{"compound": "Na6MgS4", "space_group": "P63mc", "system": "Na vacancy, site 6c at 0.47 0.53 0.33", "method": "r²SCAN with HSE06 band edges", "remark": "further charges may be stable", "number of unpaired electrons per defect of charge 0": 1, "number of unpaired electrons per defect of charge -1": 0.00}
{"compound": "CuPO3F", "space_group": "#2", "method": "r2SCAN", "P–O nearest-neighbor distance [Å]": 1.49, "P–F nearest-neighbor distance [Å]": 1.55, "Cu–O nearest-neighbor distance [Å]": 1.89}
{"compound": "(001) CaAg2IrF8 surface", "space_group": "#10", "system": "terminated by 3 F over CaIr and, on the other side, terminated by F over 2 Ag", "method": "r2SCAN", "surface energy averaged over both terminations [J/m2]": 0.58, "mean direction-averaged surface stress (tensile positive) [N/m]": 0.4}
{"compound": "Y2Mo3O12", "space_group": "#113", "system": "O vacancy defect (Vac_O), 8f site at (0.04, 0.81, 0.1)", "method": "r²SCAN with HSE06 band edges", "remark": "further charges may be stable", "ZPL (h⁺ capture at q = +1) [eV]": 3.32, "relaxation energy for hole capture in charge state +1 [eV]": 1.17, "average phonon energy ⟨ħω⟩ for hole trapping at a defect of charge +1 [meV]": 73, "lower-bound estimate of the Huang–Rhys parameter S for hole trapping in charge state +1": 16.1, "classical hole capture barrier from the configuration coordinate diagram (initial charge +1) [eV]": 0.98, "E_em (radiative h⁺ capture, initial charge +1) [eV]": 2.15}
{"compound": "Ta1.875Ru1.125N5", "space_group": "#63", "system": "randomly substituted solid solution", "method": "r2SCAN", "remark": "One of its two starts of the spins gave no result, and may have been far lower, so its energies are only upper limits", "ΔE_f [eV/atom]": -0.48}
{"compound": "BaYCuSe3", "space_group": "Cmcm", "system": "N on Se's site, site 4c at 0 0.93 0.25", "method": "HSE06", "remark": "further charges may be stable", "(0/−1) level relative to the valence band maximum [eV]": 0.32, "(0/−1) level's depth below the conduction band minimum [eV]": 1.46}
{"compound": "(010) BaNb2O6 surface", "space_group": "#51", "system": "terminated by a half-occupied layer of BaO2 over Nb2O4", "method": "r2SCAN", "scalar surface stress ½ Tr f (positive if tensile) [N/m]": 1.5}
{"compound": "(110) Ta3Al2C surface", "space_group": "#213", "system": "terminated by 2 Ta over 2 Al", "method": "r2SCAN", "surface energy σ [J/m2]": 2.51}